First-principles data

A Zn atom (bonded to 4 O; 3.91 Å from the defect) at an O vacancy (charge +2; the missing O was bonded to 3 In and 1 Zn; nearest metals Zn at 2.1 Å, In at 2.5 Å, In at 2.6 Å, In at 2.8 Å and Zn at 3.1 Å) in amorphous In-Ga-Zn-O (In:Ga:Zn = 5:1:3) was studied in r2SCAN (remark: not checked against measurements; a learned potential made the glass; includes a lasting rearrangement of the glass; without the cell's charged background, about 0.2 eV higher per unit of positive charge; with the core hole its sign may differ), where its initial-state ΔBE(Zn 1s) vs. the Zn mean in the defect-free film equals -0.06 eV and its Zn 1s binding energy shift in the initial-state approximation, relative to the same atom without the defect equals -0.35 eV.
Gd,Ge-codoped polar orthorhombic (Pca2_1) Hf₀.₅Zr₀.₅O₂ with Gd on 6.25% and Ge on 3.12% of the cation sites and compensating vacancies on 1.56% of the O sites (stress-free, one quasi-random Zr15Hf14Gd2GeO63 cell) was studied in r2SCAN (remark: not checked against measurements), where its polycrystalline bulk modulus in the Hill approximation equals 197 GPa and its Hill shear modulus, G_H equals 92 GPa.
Y substituting for Nb in Nb₄N₃ (space group I4/mmm, #139) (the lowest of the inequivalent sites) was studied in RPBE on r2SCAN geometries (remark: not checked against measurements), where its Y impurity formation energy, referenced to bulk Y and bulk Nb equals -0.37 eV.
Within optB86b-vdW on r2SCAN geometries, Bi migration by the vacancy mechanism in MoC (space group P-6m2) (on Mo's site, paired with a vacancy of Mo) (remark: not checked against measurements; activation energies built on it missed their lab check) is found to have a migration barrier in all three dimensions of 3.72 eV and a highest saddle-point energy for solute jumps, relative to the most stable solute–vacancy pair of 1.57 eV.
Within DD-PBE0 on HSE06 geometries, the As–Mn complex (As(N)–Mn(Ga)) in GaN (charge -1, spin 5/2, about C3v symmetry, nucleus: Ga with 4 N at 1.95 to 1.96 Å, 4.64 Å from the atom with the most spin) is found to have an e²qQ/h for ⁶⁹Ga of 1.73 MHz and a local spin population from Voronoi analysis of 0.011 electrons.
Within RPBE//rev-vdW-DF2, the reaction SiH3N(CH3)2* → SiH2N(CH3)2* + H* on Si-terminated CoSi2(111) precovered with 3.6 CO per nm² (1.12 nm² cell) (remark: the clean surface was searched harder than the layer; the clean surface's value is doubtful) is found to have a difference in gas-referenced transition-state energy between the covered and clean surfaces (covered − clean) of 0.39 eV.
The reaction O-TaCl3(OH)* + H2O → O-TaCl2(OH)2* + HCl (co-reactant's ligand exchange; following O-H* + TaCl5 → O-TaCl4* + HCl and then O-TaCl4* + H2O → O-TaCl3(OH)* + HCl; the grafted Ta is bonded to one O and one OH of the surface) on α-cristobalite SiO₂(101) surface with 4.9 single silanol groups/nm² (1.63 nm² cell) was studied in r2SCAN+rVV10, where its calculated thin-slab band gap with surface states for the starting surface equals 4.03 eV and its calculated E_LUMO − E_HOMO of the thin slab after the step (surface states counted, any volatile product removed) equals 4.29 eV.
CH3C adsorbed on Al-terminated D023-ZrAl3(110) was studied in r2SCAN+rVV10//rev-vdW-DF2 (remark: the same calculation in rev-vdW-DF2 missed its lab check), where its reaction energy of formation from gaseous CH₄ and gaseous H₂ equals 2.14 eV.
Within rev-vdW-DF2, the band of the bend of OH bonded to Ti (mixed with the Ti-O stretch of OH bonded to Ti; the 4th highest in wavenumber of 4 such; one mode per cell) on anatase TiO₂(001) covered with terminal (on-top) OH at 4.7 per nm² (1.3 nm² cell) (remark: not checked against measurements; the real surface's full reconstruction is left out; less sure, as it couples to atoms that were held) is found to have an infrared intensity per cell for polarization perpendicular to the surface of 0.6 km/mol.
an Ga atom inserted into amorphous W₂C (relaxed from the largest voids, mean over sites) was studied in r2SCAN (remark: this method missed its lab check; a learned potential made the glass; other atoms move most in some hops; single hops understate the barrier to diffusion), where its minimum single-hop barrier equals 2.40 eV.
(benzene)(1,3-cyclohexadiene)ruthenium adsorbed on bare RuAl(110) (coverage 1.00 per nm², intact) was studied in r2SCAN+rVV10 (remark: this method missed its lab check; partly dissociated, with a bond stretched by over 18%; at best metastable, as a reacted form is lower in r2SCAN+rVV10), where its adsorption energy E_ads (negative = exothermic) equals -3.24 eV.
Within r2SCAN+rVV10, the reaction Zr* + F* + CH3SH(g) → Zr(SCH3)* + HF(g) at a top Zr atom (originally bonded to 6 F; already out on the surface, 6.4 Å from its lattice site) on fluorinated monoclinic ZrO2(-111), with 18.0 F per nm² (in a rebuilt form of the surface, 1.33 nm² cell) (remark: not checked against measurements; the surface has many rebuilt forms, and lower ones may exist; the surface is metastable, as it has a lower form) is found to have an energy of reaction for ligand uptake of 0.74 eV.
Within rev-vdW-DF2, the band of the symmetric C-H stretch of CH3 bonded to Al (one mode per cell) at the reacting site after the step AlHMe2 → AlMe2* + H* on clean Mo(110) surface (1.1 nm² cell) (remark: the product may have lower forms) is found to have a ⟨d⟩ of the stretching bonds of 1.103 Å.
Within rev-vdW-DF2, the reaction CO2* → CO* + O* on Rh(211) precovered with 7.5 O per nm² (1.07 nm² cell) (remark: the barrier may be too high, as the path starts above the reactants' lowest state; the layer rearranges into a higher form than its reference, and a lower one may exist) is found to have a C-O bond length in the transition state (breaking bond) of 1.75 Å, an absolute value of the transition-state imaginary frequency, frozen slab of 398 cm-1, a net Bader charge of the adsorbate at the transition state of -0.70 e and a ZPE correction to E_a,fwd of -0.06 eV.
missing O atom with F added, near the boundary of amorphous La₂O₃ on amorphous SiO₂ (6.1 Å into the amorphous La2O3 from interface 1) was studied in r2SCAN (remark: one site in one model; a nearby site is lower; a lower state of another sort isn't counted; a lower structure may be missing; not checked against measurements), where its F dissociation energy to interstitial F 5.2 Å into a-La₂O₃, E_F at the VBM of a-La₂O₃ equals 2.25 eV.
Within r2SCAN, an In atom (bonded to 6 O; 3.52 Å from the defect) at an O vacancy holding two H (charge +2; as one H on metal and a hydroxyl; the missing O was bonded to 3 In and 1 Ga; nearest metals In at 2.0 Å, In at 2.2 Å, Ga at 2.4 Å, In at 2.8 Å and In at 3.8 Å) in amorphous InGaO_x (In/Ga = 1/1) (remark: not checked against measurements; a learned potential made the glass; without the cell's charged background, about 0.2 eV higher per unit of positive charge; with the core hole its sign may differ) is found to have an initial-state ΔBE(In 1s) vs. the In mean in the defect-free film of 0.01 eV and an In 1s binding energy shift in the initial-state approximation, relative to the same atom without the defect of 0.03 eV.
Within DD-PBE0 on HSE06 geometries, Zn substituting for Hf in zircon-type HfSiO₄ (charge -1, spin 1/2, about Cs symmetry, nucleus: Hf with 8 O at 2.08 to 2.30 Å, 2.16 Å from the atom with the most spin) (remark: this charge is never the stable one; the isotropic part lacks core polarization) is found to have an isotropic hyperfine coupling constant of ¹⁷⁷Hf of -15.2 MHz and an axial part (A∥ − A_iso)/2 of the ¹⁷⁷Hf hyperfine tensor of -0.36 MHz.
Within HSE06, Ba on C's site in C (space group Fd-3m) (charge -2) (remark: from a small supercell, whose images affect the defect strongly) is found to have a Ba–C distance to the 4 nearest C neighbors of 2.08 Å and a k_stretch(Ba–C) for the 4 nearest C atoms of 21.1 eV/Å².
Within B2GP-PLYP-D3(BJ)//ωB97X-D3(BJ), gaseous MgCp2(OH2) (name: aquabis(cyclopentadienyl)magnesium) (remark: not checked against measurements) is found to have an IE_v of 7.51 eV and an adiabatic ionisation energy of 7.25 eV.
Within HSE06, Fe substituting for Hf in ferroelectric orthorhombic HfO₂ (remark: this charge state isn't settled) is found to have a nearest-neighbour Fe–O distance, charge state -2 of 2.06 Å, a Fe off-site displacement, q = -2 of 0.15 Å, a nearest-neighbour Fe–O distance, charge state -4 of 1.92 Å and a Fe off-site displacement, q = -4 of 1.04 Å.
An In atom (bonded to 6 O; 3.70 Å from the defect) at interstitial H (charge -1; as a hydroxyl; nearest metals Ga at 2.5 Å, Ga at 2.6 Å, In at 2.7 Å, In at 3.2 Å and Ga at 3.2 Å) in amorphous In-Ga oxide (In:Ga = 1:2) was studied in r2SCAN (remark: not checked against measurements; a learned potential made the glass; metals trap two of the electrons, and in HSE06 such forms are almost never as stable as charge +1; without the cell's charged background, about 0.2 eV higher per unit of positive charge; with the core hole its sign may differ), where its initial-state ΔBE(In 1s) vs. the In mean in the defect-free film equals -0.33 eV and its In 1s binding energy shift in the initial-state approximation, relative to the same atom without the defect equals -0.06 eV.
Within TASK, missing O atom with S added, near the boundary of amorphous SiO₂ on amorphous InGaZnO₄ (3.3 Å into the amorphous InGaZnO4 from interface 1) (remark: one site in one model; a metastable level in HSE06; the glass itself may hold the carrier; the passivant doesn't stay bonded at the defect; includes a wider rearrangement of the stack; an unsure charge correction; the same calculation in HSE06 missed its lab check) is found to have an E(+6/+5) − E_V, with E_V of amorphous InGaZnO₄ of 2.39 eV.
Within r2SCAN+rVV10 on rescaled r2SCAN geometries, interstitial B in Ta (space group P42/mnm) (most stable site, B next to 7 Ta, B taken from B2H6 with release of H2) (remark: the same calculation in r2SCAN missed its lab check on heats of solution) is found to have an E_sol (no ZPE) of -0.39 eV and a solution energy E_sol with r²SCAN ZPE of -0.73 eV.
Within G0W0@ωB97X-D3(BJ)//ωB97X-D3(BJ), gaseous GaMe2Et (name: ethyldimethylgallium) is found to have an ionization energy of occupied level 1, counted from the highest, degenerate levels grouped of 9.3 eV.
Within HSE06, Hf on Y's site next to interstitial H in cubic Y2O3 (space group Ia-3) (charge -1, spin 1/2, on the Y site with 6 O at a mean 2.28 Å, about C1 symmetry, nucleus: Y with 6 O at 2.23 to 2.45 Å, with the most spin) (remark: hardly checked against measurements for such a metal; the orbital term is left out, and may be large; the isotropic part lacks core polarization) is found to have a ⁸⁹Y Fermi contact coupling a_iso of -35.1 MHz and a ⁸⁹Y uniaxial hyperfine constant (A∥ − a_iso)/2 of -3.72 MHz.
An unsupported 0.67-nm-thick nanosheet with (100) faces, made of NbP (space group I4₁md, #109) (4 atomic layers, with 2.6 H atoms/nm² adsorbed in an ordered layer on the top face, 300 K, current along [001]) was studied in RPBE on rescaled r2SCAN geometries (remark: not checked against measurements), where its ballistic electrical conductance per unit transverse length equals 2.60 G₀/nm, its Sharvin conductance per unit area equals 0.299 ×10¹⁵ S/m², its (G_bal/A)/(G_bal/A)_bulk equals 11.3, its conductivity normalised by its bulk value at the same constant τ equals 11.0 and its ballistic conductance normalised by that of the bare film for the same transport direction equals 1.09.
The Hf–vacancy complex (Hf(Al)–V(Al)) in corundum (Al₂O₃) (charge -1, spin 1/2, about C1 symmetry, nucleus: O with 3 Al at 1.87 to 1.99 Å, with the most spin) was studied in r2SCAN on HSE06 geometries, where its nuclear quadrupole coupling constant of ¹⁷O equals -11.1 MHz and its local spin population from Voronoi analysis equals 0.706 electrons.
An In atom (with a share of the trapped electrons; neighbours O at 2.05, 2.18 and 2.18 Å; nearest metal In at 2.89 Å; 1.56 Å from the defect) at an O vacancy (charge 0; the missing O was bonded to 2 In and 2 Zn; nearest metals In at 1.6 Å, In at 1.9 Å, Zn at 2.3 Å, Zn at 2.7 Å and Zn at 2.9 Å) in amorphous In-Ga-Zn-O (In:Ga:Zn = 5:1:6) was studied in LAK ΔSCF on r2SCAN geometries (remark: not checked against measurements; a learned potential made the glass), where its In 3d binding energy relative to the average for indium in the defect-free film equals -0.67 eV.
Within r2SCAN, an O atom (bonded to 1 Ga and 3 Zn; 2.79 Å from the defect) at an O vacancy (charge +2; the missing O was bonded to 2 Ga and 1 Zn; nearest metals Zn at 2.3 Å, Ga at 2.9 Å, Ga at 2.9 Å, Zn at 3.0 Å and Zn at 3.2 Å) in amorphous GaZnO_x (Ga/Zn = 1/5) (remark: not checked against measurements; a learned potential made the glass; includes a lasting rearrangement of the glass; without the cell's charged background, about 0.2 eV higher per unit of positive charge; with the core hole its sign may differ) is found to have an initial-state ΔBE(O 1s) vs. the O mean in the defect-free film of 0.78 eV and an O 1s binding energy shift in the initial-state approximation, relative to the same atom without the defect of 0.35 eV.
Within HSE06 on r2SCAN geometries, an O atom (bonded to 3 Ga; to 2 Ga without the defect; 3.47 Å from the defect) at an O vacancy (charge 0; the missing O was bonded to 3 Ga; nearest metals Ga at 1.4 Å, Ga at 1.7 Å, Ga at 2.0 Å, Ga at 3.3 Å and Ga at 3.7 Å) in amorphous In-Ga-Zn-O (In:Ga:Zn = 1:4:1) (remark: such values missed their lab check; a learned potential made the glass; includes a lasting rearrangement of the glass) is found to have a ¹⁷O quadrupole coupling constant (C_Q) of 5.67 MHz.
Within HSE06, the Ga–N complex (Ga(Zr)–N(O)) in monoclinic ZrO₂ (charge +1, spin 1/2, on the O site with 3 Zr at a mean 2.09 Å, about C1 symmetry, nucleus: O with 3 Zr at 2.11 to 2.22 Å, 2.73 Å from the atom with the most spin) (remark: this charge is never the stable one) is found to have a p-orbital spin population in the atom's PAW sphere of 0.017 electrons.
Within r2SCAN, an O atom (neighbours In at 2.11 Å (which has 6 O), In at 2.11 Å (5 O), In at 2.17 Å (6 O), In at 2.58 Å (4 O); 3.72 Å from the defect) at an O vacancy holding one H (charge -1; as H on metal; the missing O was bonded to 2 In and 2 Zn; nearest metals Zn at 1.9 Å, In at 2.2 Å, In at 2.3 Å, Zn at 2.3 Å and Zn at 3.0 Å) in amorphous In-Ga-Zn-O (In:Ga:Zn = 3:1:1) (remark: not checked against measurements; a learned potential made the glass; it may ionize in a larger cell; metals trap two of the electrons, and in HSE06 such forms are almost never as stable as charge +1; without the cell's charged background, about 0.2 eV higher per unit of positive charge; with the core hole its sign may differ) is found to have an initial-state ΔBE(O 1s) vs. the O mean in the defect-free film of -0.01 eV and an O 1s binding energy shift in the initial-state approximation, relative to the same atom without the defect of -0.28 eV.